BaHf2F11 [Ibam]; r2SCAN meta-GGA; N(EF): 0.83 per eV per atom
CuPdRhSe4 [Imma]; r2SCAN meta-GGA; ρ × λ (worst axis): 77.0 ×10⁻¹⁶ Ω m²
LiHf2Al9 [P4/mmm]; r2SCAN meta-GGA; unscreened plasma energy of the conduction electrons: 5.43 eV; lowest unscreened intraband plasma energy over electric-field directions: 5.10 eV; first (lowest) plasmon energy: 16.17 eV; negative of the ratio of the real to the imaginary part of the permittivity at 633 nm: 0.05; solar absorptivity of the opaque material: 35 %; visible light transmittance of a 10 nm film: 14 %
BaLaPt8B2 [P6/mmm]; r2SCAN meta-GGA; heat of formation: -0.77 eV per atom
InAs3O9 [Cc]; r2SCAN meta-GGA; Bader partial charge averaged over In sites: 2.13 e; Bader partial charge averaged over As sites: 2.87 e; Bader partial charge averaged over O sites: -1.19 e
BaYCuO3 [Cmcm]; r2SCAN meta-GGA; 2p orbital population per O atom (occupied states): 5.1; mean energy of the filled oxygen 2p states measured from the valence band edge: -2.68 eV
LaAuSb2 [I4/mmm]; r2SCAN+rVV10; N(EF): 0.23 per eV per atom
Zr2InAl2 [P4/mbm]; r2SCAN meta-GGA; imaginary part of the interband dielectric function at 0.5 eV: 51; imaginary part of the interband dielectric function at 0.75 eV: 31; imaginary part of the interband dielectric function at 1 eV: 26; imaginary part of the interband dielectric function at 1.25 eV: 28; imaginary part of the interband dielectric function at 1.5 eV: 23; imaginary part of the interband dielectric function at 2 eV: 19